Computed values

## dissociation of adsorbed CH2CHCHO into adsorbed CH2CHCO and H on Ni(111)
harmonic transition-state theory on optB88-vdW//rev-vdW-DF2 results
remark: the same calculation in rev-vdW-DF2 missed its lab check on barriers
log10 of the forward rate constant in s⁻¹ (200 °C): 8.0
log10 of the forward rate constant in s⁻¹ (300 °C): 8.9
log10 of the forward rate constant in s⁻¹ (400 °C): 9.6
log10 of the backward rate constant in s⁻¹ (300 °C, per site at unit coverages): 8.4
log10 of the reaction probability per collision from the gas (300 °C): 0.0

## θ-phase TaN(0001) with one monolayer of NH occupying the lattice sites of the next N layer, reaction N-Ta(NtBu)(NEt2)2* + NH2 → N-Ta(NtBu)(NEt2)(NEtCHMe)* + NH3 (hydrogen abstraction by a radical; following N-H* + Ta(NtBu)(NEt2)3 → N-Ta(NtBu)(NEt2)2* + HNEt2; the grafted Ta is bonded to one N of the surface), 0.89 nm² cell
r²SCAN+rVV10 results
remark: not checked against measurements; its electronic state is in doubt
reverse barrier (from the adsorbed products): 0.96 eV

## N on O's site near the interface of Al2O3 on Al0.25Ga0.75N(0001), 4.5 Å into the amorphous Al2O3 from interface 2, the N face, (000-1), of Al0.25Ga0.75N against Al2O3, at a site bonded to 3 Al
DFT-HSE06 results
remark: one site in one model; shallow levels aren't counted
stable charge with the Fermi level at the VBM of Al0.25Ga0.75N: 1 e
stable charge with the Fermi level at the CBM of Al0.25Ga0.75N: -1 e

## a single Y adatom on Pt(111)
transition-state theory on RPBE with r²SCAN+rVV10's prefactor results
remark: the same calculation in r2SCAN+rVV10 missed its lab check on barriers
rate per path of hopping in the easiest direction (25 °C): 1e+10 s⁻¹
rate per path of hopping in the easiest direction (100 °C): 2.9e+10 s⁻¹
rate per path of hopping in the easiest direction (250 °C): 9.8e+10 s⁻¹

## reaction Rh(acac)(cod)* → Rh(CH3C(O)CHC(CH2)O)(cod)* + H* on Rh(111) precovered with 7.6 O per nm², 1.57 nm² cell, acac: acetylacetonate, cod: 1,5-cyclooctadiene
RPBE//rev-vdW-DF2 results
remark: the layer has a lower arrangement that the search missed; the layer rearranges into a higher form than its reference, and a lower one may exist; the search may have missed a lower arrangement of the layer
energy of the transition state less that on the clean surface, both relative to the gas: 1.83 eV

## Ru(0001) with a quarter monolayer of atomic oxygen adsorbed at hcp hollows in a (2×2) arrangement, surface O atom (bonded to 3 Ru, and to Hf of the adsorbate; 0.3 Å above the adsorbate-free surface's top heavy atom) beside reacted Hf(MeCp)2Me(OMe) (split into C13H17HfO (on O) and CH3 (on Ru)), coverage 0.57 per nm²
PBEsol ΔSCF on r²SCAN+rVV10 geometries results
remark: its lab check passed, but had no case like this; other products may be lower
core-level O 1s binding energy (from the Fermi level, calibrated to one measured line): 530.77 eV

## near-interface O vacancy complexed with 2 H atoms at a-HfO2/monolayer WS2, 1.1 Å into the amorphous HfO2 from interface 1
HSE06+D3(BJ) results
remark: one site in one model; the defect moves or rebonds away from this site; a lower structure may be missing; the passivant doesn't stay bonded at the defect; not checked against measurements
passivation reaction energy (negative if exothermic) exchanging atoms with H2 molecules (Fermi level at mid-gap of monolayer WS2): -1.26 eV

## ordered Mg0.5Zn0.5O (space group Pmc21, No. 26), Li replacing Zn (Li_Zn), an ordered alloy
DFT-HSE06 results
remark: a lower state may be missing; a charge may not be stable; the host's gap may be too narrow; not checked against measurements
transition level above valence band (+1/0): 0.49 eV
transition level below conduction band (+1/0): 3.38 eV
transition level above valence band (0/-1): 0.67 eV
transition level below conduction band (0/-1): 3.20 eV

## wurtzite AlN, complex formed by C replacing N and B replacing Al (C_N–B_Al), charge +2, spin 1/2, about Cs symmetry, nucleus: C with 1 N at 1.53 Å, 1 B at 1.54 Å and 2 Al at 2.33 Å, part of the defect and with the most spin
DD-PBE0 on HSE06 geometries results
isotropic ¹³C hyperfine coupling a: 68.7 MHz
axial ¹³C hyperfine coupling b (A∥ = a + 2b): 59.4 MHz
net spin on the atom (in its Voronoi cell): 0.629 electrons

## ligand-exchange pathway from HfF4 + SnCl4 to HfClF3 + SnCl3F in the gas phase
ωB97X-D3(BJ) results
reaction entropy at 298 K and 1 bar: 24.7 J/(mol K)
zero-point contribution to the reaction enthalpy: 0.1 kJ/mol

## amorphous In-Zn oxide (In:Zn = 1:5), Zn atom (bonded to 4 O; 4.00 Å from the defect) at an O vacancy holding two H (charge +2; as one H on metal and a hydroxyl; the missing O was bonded to 2 In and 2 Zn; nearest metals Zn at 1.9 Å, Zn at 1.9 Å, In at 2.6 Å, In at 2.9 Å and Zn at 3.3 Å)
DFT-r2SCAN results
remark: such values missed their lab check; a learned potential made the glass
quadrupole coupling C_Q of ⁶⁷Zn: -21.0 MHz
field-gradient asymmetry η: 0.40

## breaking of the Si-O bond of Si(NH2)(OH)2-OSiH3 by HF together with HCl in water (silicon oxynitride cluster model), 3 further explicit waters, etchant at 1 mol/L, its parts already together, associative path
ωB97M-V/C-PCM//B3LYP-D4 results
remark: this method missed its lab check
Gibbs energy of the reactant complex relative to the separated reactants (25 °C): -35.7 kJ/mol
Gibbs energy of the first transition state relative to the separated reactants (Si-F forms, 25 °C): -17.4 kJ/mol
Gibbs energy of the first intermediate relative to the separated reactants (adduct, 25 °C): -53.6 kJ/mol
Gibbs energy of the second transition state relative to the separated reactants (H transfer, 25 °C): -30.3 kJ/mol
Gibbs energy of the second intermediate relative to the separated reactants (adduct, 25 °C): -27.5 kJ/mol
Gibbs energy of the third transition state relative to the separated reactants (Si-O breaks, 25 °C): -22.5 kJ/mol

## amorphous In-Ga-O with In:Ga = 1:1, O atom (bonded to 1 In and 2 Ga; 2.92 Å from the defect) at an O vacancy holding one H (charge +1; as H on metal; the missing O was bonded to 1 In and 2 Ga; nearest metals Ga at 1.9 Å, Ga at 1.9 Å, In at 2.4 Å, In at 3.4 Å and Ga at 3.5 Å)
DFT-r2SCAN results
remark: not checked against measurements; a learned potential made the glass; without the cell's charged background, about 0.2 eV higher per unit of positive charge; with the core hole its sign may differ
initial-state O 1s binding-energy shift (relative to its element's mean in the defect-free film): 0.18 eV
initial-state O 1s binding-energy shift (relative to the same atom without the defect): 0.17 eV

## pristine MgO (100) facet, C atom (bonded to 3 H and Si; one of 3 alike) of intact adsorbed SiMe3(NMe2), coverage 0.71 per nm²
HSE06 ΔSCF on r²SCAN+rVV10 geometries results
remark: not checked against measurements
core-level C 1s binding-energy shift (relative to C bonded to 3 H and Si in gaseous SiMe3(NMe2)): -0.46 eV

## amorphous Ga-Zn-O with Ga:Zn = 1:2, O atom (of a hydroxyl; neighbours Ga at 1.96 Å (which has 6 O), Zn at 2.07 Å (4 O); H at 0.970 Å; 0.97 Å from the defect) at interstitial H (charge -1; as a hydroxyl; nearest metals Ga at 2.4 Å, Ga at 2.6 Å, Zn at 2.6 Å, Zn at 2.8 Å and Zn at 3.0 Å)
LAK ΔSCF on r²SCAN geometries results
remark: a learned potential made the glass; metals trap two of the electrons, and in HSE06 such forms are almost never as stable as charge +1; without the cell's charged background, about 0.2 eV higher per unit of positive charge
core-level O 1s binding-energy shift (relative to its element's mean in the defect-free film): 1.27 eV

## polar orthorhombic (Pca21) HfO2 with La on 6.25% of the cation sites and compensating vacancies on 1.56% of the O sites, with the dopants filling adjacent cation planes in turn, normal to the polar phase's c axis, stress-free, Hf30La2O63 cell
r²SCAN+rVV10 results
remark: not checked against measurements
Hill bulk modulus: 210 GPa
Hill shear modulus: 109 GPa

## a-Si3N4 (NH2 areal density = 4.3 nm⁻², NH areal density = 4.3 nm⁻²), etch step (*N)SiF3 + HF(g) → *NH + SiF4(g) (HF breaking the last Si-N back bond; once the site has reacted with 2 HF), at the Si that starts bonded to F at 1.58, F at 1.58, F at 1.58 and N at 1.67 Å, whose 1.67 Å bond breaks, 1.16 nm² cell
r²SCAN+rVV10 results
remark: its edge-sharing tetrahedra may be unusually reactive; one patch of a glass that a learned potential made; one site of one small amorphous model; the surface is metastable, as it has a lower form
highest occupied level of the slab (after the step, with any gaseous product gone, relative to vacuum): -4.45 eV
lowest unoccupied level of the slab (after the step, with any gaseous product gone, relative to vacuum): -0.76 eV
change in the cell's outward dipole (after the step, with any gaseous product gone, from the surface before the step): 0.44 e Å

## zinc-blende InP, complex formed by P on the In site and Be replacing In (P_In–Be_In), charge -1, Cs symmetry, local vibrational mode: the 3rd highest of 13 found about its light atoms
HSE06 at r²SCAN's lattice results
remark: further local modes may be missing; the cell may be too small
harmonic wavenumber (64-site cell, one k-point): 461 cm-1

## Si0.5Ge0.5(100) passivated with OH on the Si end and H on the Ge end of every dimer, switching sides from one dimer to the next in the row, surface O atom (bonded to H and Si, and to Hf of the adsorbate; donating an H bond to O; 0.2 Å above the adsorbate-free surface's top heavy atom) beside intact adsorbed Hf(NMe2)4, coverage 0.82 per nm²
HSE06 ΔSCF on r²SCAN+rVV10 geometries results
remark: its lab check passed, but had no case like this; one random arrangement of the alloy; at best metastable, as a reacted form is lower
core-level O 1s binding energy (from the vacuum level of the adsorbate-free surface, calibrated to one measured line): 536.33 eV

## reaction Ir(cod)(Cp)* + O* → Ir(cyclo[CCHCHCHCH])(cod)* + OH* on Ir(100), cod: 1,5-cyclooctadiene
rev-vdW-DF2 results
remark: this method missed its lab check; a lower minimum lies just before the saddle
activation barrier from the separately adsorbed reactants: 0.41 eV

## TiSi2 (space group Cmcm), interstitial N, most stable site, N next to 3 Si and 2 Ti, N taken from NH3 with release of H2
DFT-r2SCAN results
remark: not checked against measurements
solution energy (without zero-point energy): 2.11 eV
solution energy (with zero-point energy): 1.70 eV

## amorphous oxide with a metal composition of In:Ga:Zn = 1:3:2, Zn atom (neighbours O at 1.94, 1.95 and 2.05 Å; H at 1.76 Å; nearest metal Zn at 2.62 Å; 1.76 Å from the defect) at an O vacancy holding two H (charge +2; as one H on metal and a hydroxyl; the missing O was bonded to 1 Ga and 3 Zn; nearest metals Zn at 1.8 Å, Zn at 1.9 Å, Ga at 2.2 Å, Zn at 2.9 Å and Ga at 3.3 Å)
LAK ΔSCF on r²SCAN geometries results
remark: not checked against measurements; a learned potential made the glass; without the cell's charged background, about 0.2 eV higher per unit of positive charge
core-level Zn 2p binding-energy shift (relative to its element's mean in the defect-free film): 0.28 eV

## wurtzite GaN (space group P63mc, No. 186), complex formed by P replacing N and B replacing Ga (P_N–B_Ga), charge 0, Cs symmetry, local vibrational mode: the 6th highest of 7, in a phonon gap
DFT-r2SCAN results
remark: its lab check passed, but had no case like this
harmonic wavenumber: 432 cm-1
harmonic wavenumber (¹⁰B in place of ¹¹B at the defect's B): 436 cm-1

## amorphous SiO2 with a surface OH density of 4.1 nm⁻², surface O atom (bonded to Si, and to Ge of the adsorbate; 0.3 Å below the adsorbate-free surface's top heavy atom; one of 2 alike) beside the adsorbed product of the step O-H* + O-GeH3* → (O)2GeH2* + H2 (earlier: Ge2H6 binds at O-H and loses GeH3 as GeH4; GeH3 = germyl), coverage 0.69 per nm²
r²SCAN+rVV10 results
remark: one small patch, and a learned potential made the glass; the surface is metastable, as it has a lower form; the product may have lower forms
bond length O-Si: 1.61 Å
bond length O-Ge (to the adsorbate): 1.77 Å

## the reaction COOH* → CO* + OH* on Al-terminated D023-ZrAl3(110)
r²SCAN+rVV10//rev-vdW-DF2 results
remark: not checked against measurements
reaction energy (each species adsorbed separately): -0.79 eV

## a Si dangling bond (backed by two Si and one O) near the interface of HfO2 on Si(001), 0.4 Å into the Si from interface 1, the upper (001) face of Si against HfO2, total charge 0, reaction: Si-H + NH3 → Si-NH2 + H2
r²SCAN + harmonic transition-state theory results
remark: one path at one site in one model; only H's modes are counted; no tunnelling; not checked against measurements
kinetic isotope effect on the forward rate, hydrogen over deuterium (at 125 °C): 2.3
kinetic isotope effect on the forward rate, hydrogen over deuterium (at 400 °C): 1.8

## tetragonal (P42/nmc) HfO2 with Ca on 6.25% of the cation sites and compensating vacancies on 3.12% of the O sites, clamped to the polar phase's (111) plane at 0% biaxial strain, in its own lowest orientation, one quasi-random Hf30Ca2O62 cell
HSE06 on r²SCAN+rVV10 geometries results
remark: not checked against measurements; the tetragonal cell is distorted, and is tetragonal only on average
highest filled level relative to the polar Pca21 film's (aligned at the anions): -0.02 eV
lowest empty level relative to the polar Pca21 film's (aligned at the anions): 0.63 eV

## tungsten carbide (W2C) (space group P-31m, No. 162), Os impurity, rich limits set by the pure elements or spontaneous vacancies, ignoring other compounds
RPBE on r²SCAN geometries results
remark: the same calculation in r2SCAN missed its lab check
equilibrium activation energy of diffusion by W vacancies, from its most stable site (W-rich): 3.86 eV
equilibrium activation energy of diffusion by W vacancies, from its most stable site (C-rich): 3.81 eV

## near-interface C_O in an a-Al2O3/a-InGa3Zn2O8 stack, 1.0 Å into the amorphous InGa3Zn2O8 from interface 1
HISS results
remark: one site in one model; one charge is only metastable; the glass itself may hold the carrier; includes a wider rearrangement of the stack; the same calculation in HSE06 missed its lab check
transition level above valence band of amorphous InGa3Zn2O8 (0/-1): 4.16 eV
transition level above valence band of amorphous InGa3Zn2O8 (0/-2): 3.94 eV

## clean rutile SnO2 (110) surface, ordered monolayer of the alcohol C12H26O (R-OH → RO* + H*, R = dodecyl, H* on a surface anion), 3.11 molecules per nm², 2 per cell
r²SCAN+rVV10 on rev-vdW-DF2 geometries results
remark: this kind of calculation missed its lab check; sensitive to the slab's thickness; such changes were mostly too negative
change in work function on coating (the step in the vacuum level, with no band bending): -1.22 eV

## H-terminated Ge(111) (one H per surface Ge atom), etch step (*Ge)2GeBr2 + HBr(g) → (*Ge)GeBr3 + *GeH (HBr breaking the Ge-Ge back bond; once the site has reacted with 1 HBr), 1.25 nm² cell
HSE06-D3(BJ)//r²SCAN+rVV10 results
remark: r2SCAN+rVV10 missed its lab check on barriers
activation barrier (from the adsorbed state): 1.84 eV
transition-state energy (relative to the separated reactants): 1.51 eV
reverse barrier: 1.61 eV

## the reaction N(CH3)2* → CH3NCH2* + H* on Co/Si-terminated CoSi(100) precovered with 12.8 Si per nm², 1.17 nm² cell
harmonic transition-state theory on RPBE//rev-vdW-DF2 results
remark: the surface itself rearranges; the barrier may be too high, as the path starts above the reactants' lowest state
log10 of the backward rate constant in s⁻¹ (300 °C, per site at unit coverages): 1.7